Q: What does BEEF-vdW (Quantum ESPRESSO) give for O$_2$ on the (0001) face of zirconium with 3/8 of a monolayer of O adatoms at sites away from the pair (remark: may be unconverged)?
A: The work function before O2 arrives is 4.29 eV.